DFT results

We ran rev-vdW-DF2//r2SCAN+rVV10 on the reaction O-Fe(iPr-amd)* + NH3 → O-Fe(NH2)* + HiPr-amd (co-reactant's ligand exchange; following O-H* + Fe(iPr-amd)2 → O-Fe(iPr-amd)* + HiPr-amd; the grafted Fe is bonded to one O and one OH of the surface; iPr-amd = N,N'-diisopropylacetamidinato) on hydroxylated α-cristobalite SiO2(101) with 4.9 single silanols per nm² (periodic surface cell, 1.63 nm²) (remark: r2SCAN+rVV10 missed its lab check on barriers) and found that its activation barrier (from the adsorbed state) is 0.75 eV, its transition-state energy (relative to the separated reactants) is -0.08 eV, its reverse barrier (from the adsorbed products) is 0.25 eV and its overall barrier (largest rise from any state to a later one, desorption included) is 1.78 eV.